Simulation summary

MACE-MPA-0 (machine-learned potential) run on AuBiAsCl in R3m (remark: doubtful: it relaxed to a cell whose proportions differ from the given one's by over 8%) finished: shear modulus (Hill average) = 7.00 GPa, Young's modulus (Hill average) = 18.89 GPa, elastic constant C11 = 38.95 GPa, elastic constant C12 = 21.22 GPa, elastic constant C13 = 10.41 GPa, elastic constant C33 = 30.90 GPa